Crystal & System & Method & Remark & NN distance around Ca [angstrom] \\
\hline
Ca atom dissolved interstitially in amorphous HfO$_2$ & charge state +2, averaged over the lowest-energy site in each cell & r²SCAN & this method missed its lab check; a learned potential made the glass & 2.25 \\